## In0.25Ga0.75As0.6875Sb0.3125/In0.375Al0.625As0.4375Sb0.5625 heterostructure on a (001) InP substrate
HSE06 with spin–orbit coupling results
conduction band offset of In0.375Al0.625As0.4375Sb0.5625 with respect to In0.25Ga0.75As0.6875Sb0.3125: 0.687 eV
valence band offset of In0.25Ga0.75As0.6875Sb0.3125 with respect to In0.375Al0.625As0.4375Sb0.5625: 0.00798 eV
calculated band gap Eg of In0.25Ga0.75As0.6875Sb0.3125: 0.550 eV
calculated band gap Eg of In0.375Al0.625As0.4375Sb0.5625: 1.24 eV

## β-Al0.25Ga1.75O3/β-AlGaO3 on β-Ga2O3(−201)
a dielectric-dependent hybrid with spin–orbit coupling results
conduction band offset of β-AlGaO3 with respect to β-Al0.25Ga1.75O3: 0.660 eV
calculated band gap Eg of β-Al0.25Ga1.75O3: 5.25 eV
calculated band gap Eg of β-AlGaO3: 6.05 eV